Computed values

monoclinic AgS2O6F2 (P21/c)
functional: r²SCAN+rVV10
formation energy from the elements: -1.3 eV/atom

tetragonal Y16Si48N (P4mm), NM calculation
functional: r²SCAN
formation energy from the elements: -0.3 eV/atom

CdAlSbTe (Pmm2), no spin
functional: r²SCAN+rVV10
formation energy from the elements: -0.4 eV/atom

Sc15IrMo8O48 (Fmm2)
functional: r²SCAN
formation energy from the elements: -2.9 eV/atom

orthorhombic intermetallic Sr3In8Sn3 (Immm)
functional: r²SCAN+rVV10
formation energy from the elements: -0.4 eV/atom

β-In2S3, NM calculation
functional: r²SCAN+rVV10
formation energy from the elements: -0.8 eV/atom
expt.: In2S3 (I41/amd): formation enthalpy -355.6 kJ/mol, or -0.7371 eV/atom (298 K)

tetragonal Cu2InBSe4 (I-42m)
functional: r²SCAN
formation energy from the elements: -0.4 eV/atom

triclinic MgSi2B2O8 (P-1)
functional: r²SCAN+rVV10
formation energy from the elements: -2.7 eV/atom

monoclinic LaAsO3 (P21/c)
functional: r²SCAN+rVV10
formation energy from the elements: -2.6 eV/atom

PbSe2 (P-3m1)
functional: vdW-DF3-opt2
formation energy from the elements: -0.1 eV/atom

Rb2AuCd (Cmcm)
functional: r²SCAN+rVV10
formation energy from the elements: -0.1 eV/atom

tetragonal yttrium hafnium nitride Y4HfN4 (I4/m)
functional: r²SCAN
formation energy from the elements: -1.7 eV/atom